DFT results

## Ag4Al3 in P1, neutral V_Ag (site 4 of 4), simulation box of 28 atoms
LDA results
near-Fermi-level density of states (DOS, window half-width ≈ 0.4 eV): 0.317 states/eV per atom

## TiV2N (100) in P4/nmm, d_slab = 7.5 Å
r²SCAN+D3(BJ)-ATM results
work function φ: 3.51 eV